First-principles data

At the HSE06 level, SnSi3 (Cmcm, no. 63) ((001) biaxial strain, ε = -1%) shows a DOS within ~0.2 eV of E_F of 0.053 states/eV per atom.
At the HSE06 level, La2InSi2 (Immm) shows a DOS within ~0.2 eV of E_F of 0.484 states/eV per atom.
According to HSE06, Zr2Sn (Cmmm, no. 65) has a DOS within ~0.2 eV of E_F of 0.533 states/eV per atom, a modulus of rigidity (Hill average) of 50.59 GPa, a Young's modulus (Voigt–Reuss–Hill average) of 131.4 GPa, a VRH Poisson's ratio of 0.299, an aggregate compressional wave velocity V_P of 4.833 km/s and an isotropic aggregate V_S of 2.590 km/s.
At the LDA+SOC level, GaAg3 (P-6m2) (on the lattice of AuAg3) shows a DOS within ~0.2 eV of E_F of 0.240 states/eV per atom.
At the r2SCAN+D3(BJ) level, ZrPtSe2Te2 (P3m1, no. 156) (+1.5% strain along the [11-20] axis, no transverse cell relaxation) shows a DOS within ~0.2 eV of E_F of 0.167 states/eV per atom, a strain energy per atom of 2.082 meV/atom and a stress along the uniaxial loading direction (positive for tension) of 1.757 GPa.
At the r²SCAN level, SrAgSn (Imm2, no. 44) shows a DOS within ~0.2 eV of E_F of 0.326 states/eV per atom, a direction-averaged Drude plasma frequency of 2.799 eV and a ρ × λ (directional average) of 36.25 10⁻¹⁶ Ω m².
At the PBEsol level, CuSiAsSe (R3m, no. 160) (in the CuSiAsS lattice) shows a DOS within ~0.2 eV of E_F of 0.126 states/eV per atom.
According to r²SCAN, CaIrGa3 (I4mm, no. 107) has a DOS within ~0.2 eV of E_F of 0.455 states/eV per atom, a direction-averaged Drude plasma frequency of 5.608 eV, an intraband plasma energy for polarisation parallel to the basal plane of 5.856 eV, a bare c-axis plasma frequency ω_p,c of 5.075 eV, a ρ × λ (directional average) of 11.62 10⁻¹⁶ Ω m² and a ρ_0λ within the basal plane of 10.75 10⁻¹⁶ Ω m².
At the HSE06 level, Hf2GaBi3 (P-4m2, no. 115) (-4.5% biaxial strain in (001), no Poisson relaxation) shows a DOS within ~0.2 eV of E_F of 0.288 states/eV per atom, a strain energy per atom of 73.49 meV/atom and an average in-plane normal stress (+ tensile, − compressive) of -12.38 GPa.
According to HSE06, Ir2PdAl3 (P4/mmm, no. 123) (in the Ir2PdGa3 lattice) has a DOS within ~0.2 eV of E_F of 0.148 states/eV per atom.
At the PBEsol level, YHfZr2 (Cmmm, no. 65) shows a DOS within ~0.2 eV of E_F of 1.446 states/eV per atom, a mean magnitude of the group velocity on the Fermi surface of 3.926 10⁵ m/s, a modulus of rigidity (Hill average) of 35.70 GPa, a Young's modulus (Voigt–Reuss–Hill average) of 93.40 GPa, a direction-averaged Drude plasma frequency of 5.553 eV and a ρ × λ (directional average) of 7.094 10⁻¹⁶ Ω m².
At the optB88-vdW level, AuCu2Al (Pmmm, no. 47) (in the AuCu2Zn lattice) shows a DOS within ~0.2 eV of E_F of 0.297 states/eV per atom and a mean magnitude of the group velocity on the Fermi surface of 9.760 10⁵ m/s.
At the AM05 level, Ca2O2Cl3 (C2/m, no. 12) shows a DOS within ~0.2 eV of E_F of 0.646 states/eV per atom.
At the r²SCAN level, Ti3AlC2N2 (P3m1, no. 156) shows a DOS within ~0.2 eV of E_F of 0.312 states/eV per atom.
According to MS2, TiMoGeSi3 (C2) has a DOS within ~0.2 eV of E_F of 0.353 states/eV per atom.
According to PBEsol, SrCaPt3Zn (R3m, no. 160) (+0.75% [1-100] uniaxial strain) has a DOS within ~0.2 eV of E_F of 0.287 states/eV per atom, a strain energy per atom of 0.558 meV/atom and a stress along the uniaxial loading direction (positive for tension) of 1.257 GPa.
According to HSE06, Ge4Si3C (Pm, no. 6) ((100) biaxial strain, ε = -2.4%) has a DOS within ~0.2 eV of E_F of 0.068 states/eV per atom, a strain energy per atom of 15.26 meV/atom and an average in-plane normal stress (+ tensile, − compressive) of -5.696 GPa.
At the r²SCAN level, ZnGdPtGe2 (I-4m2, no. 119) shows a DOS within ~0.2 eV of E_F of 0.211 states/eV per atom, a spin polarization P close to the Fermi level of -12.63 % and a largest local magnetic moment (spin contribution) of 7.121 μ_B.
At the LDA level, Zr3MoIr2 (Cmmm) (on the lattice of Ti3MoIr2) shows a DOS within ~0.2 eV of E_F of 0.457 states/eV per atom.
According to vdW-DF-cx, Mg2Y (P6/mmm) has a DOS within ~0.2 eV of E_F of 0.791 states/eV per atom, a mean magnitude of the group velocity on the Fermi surface of 4.289 10⁵ m/s, a direction-averaged Drude plasma frequency of 4.380 eV, an intraband plasma energy for polarisation parallel to the basal plane of 3.874 eV, a bare c-axis plasma frequency ω_p,c of 5.247 eV and a ρ × λ (directional average) of 13.48 10⁻¹⁶ Ω m².
At the PBEsol+SOC level, SrIr2Ge2 (I4/mmm) shows a DOS within ~0.2 eV of E_F of 0.270 states/eV per atom.
According to PBEsol, LaPtAs (I4_1md, no. 109) ((110) biaxial strain, ε = -1.5%) has a DOS within ~0.2 eV of E_F of 0.485 states/eV per atom, a strain energy per atom of 6.322 meV/atom and an average in-plane normal stress (+ tensile, − compressive) of -3.121 GPa.
At the HSE06 level, CrB-type ScGa shows a DOS within ~0.2 eV of E_F of 0.653 states/eV per atom and a mean magnitude of the group velocity on the Fermi surface of 3.578 10⁵ m/s.
According to HSE12, NbVW2 (P4/mmm, no. 123) has a DOS within ~0.2 eV of E_F of 0.606 states/eV per atom and a mean magnitude of the group velocity on the Fermi surface of 7.153 10⁵ m/s.
According to HSE06, Mg2Sc2Au4B (I4/mmm, no. 139) (in the Mg2Sc2Ir4B lattice) has a DOS within ~0.2 eV of E_F of 0.398 states/eV per atom.
At the WC level, La4Mg3Ga (R-3m, no. 166) (under an applied pressure of 3 GPa) shows a DOS within ~0.2 eV of E_F of 0.978 states/eV per atom.
At the HSE06 level, CdSc3Ag2 (P4/mmm, no. 123) shows a DOS within ~0.2 eV of E_F of 0.521 states/eV per atom.
According to r2SCAN-L, SrAgSi3 (I4mm) (on the lattice of SrAgGe3) has a DOS within ~0.2 eV of E_F of 0.272 states/eV per atom.
According to WC, rocksalt titanium monocarbide (+2% [111] uniaxial strain) has a DOS within ~0.2 eV of E_F of 0.153 states/eV per atom, a mean magnitude of the group velocity on the Fermi surface of 5.435 10⁵ m/s, a strain energy per atom of 4.626 meV/atom and a stress along the uniaxial loading direction (positive for tension) of 8.409 GPa.
According to r2SCAN-L, Hf2InC (hafnium indium carbide) (R3m, no. 160) has a DOS within ~0.2 eV of E_F of 0.236 states/eV per atom and a mean magnitude of the group velocity on the Fermi surface of 6.276 10⁵ m/s.
At the rSCAN level, Zr5In3 (Cmmm) shows a DOS within ~0.2 eV of E_F of 0.849 states/eV per atom.
According to WC, BaLaCuO4 (I4mm, no. 107) has a DOS within ~0.2 eV of E_F of 0.270 states/eV per atom.